DFT results

atomic C on Al–Co-terminated CoAl(110) in the presence of 6.6 adsorbed AlCl per nm², 0.91 nm² of surface per periodic cell
functional: rev-vdW-DF2
shortest C–Co bond length between adsorbate and surface: 1.73 Å
shortest C–Al bond length between adsorbate and surface: 2.05 Å